DFT results

DFT (LDA) gives orthorhombic Mn-Fe compound Mn2Fe3 (Fmmm, #69) a density of states within about 0.2 eV of the Fermi energy of 1.226 states/eV per atom, a DOS spin polarization near E_F of 50.16 % and a largest local spin magnetic moment μ_spin of 2.337 Bohr magnetons.